We ran r2SCAN shifted to the HSE06 gap on F6NaRhZn (space group P-31c, trigonal) and found that its refractive index at 589 nm (E ⊥ c) is 1.58 and its RI at 589 nm (along c) is 1.53. We ran r2SCAN+rVV10 shifted to the HSE06 gap on C5H5AuClNO (space group P-1, triclinic) and found that its refractive index at 44° from [001] at a wavelength of 589 nm is 1.76, its n (λ = 589 nm, E at 35° to a) is 2.00 and its refractive index at 46° from [001] at a wavelength of 589 nm is 2.20. When Cd2Cl5Na (space group Cmcm, orthorhombic) is calculated with r2SCAN+rVV10 shifted to the HSE06 gap, the refractive index for 589 nm light polarised parallel to the a-axis is 1.76, the RI at 589 nm (along b) is 1.76 and the RI at 589 nm (along c) is 1.78. When Al2O6Te (space group P321, trigonal) is calculated with r2SCAN shifted to the HSE06 gap, the refractive index at 589 nm (E ⊥ c) is 1.88 and the RI at 589 nm (along c) is 1.82.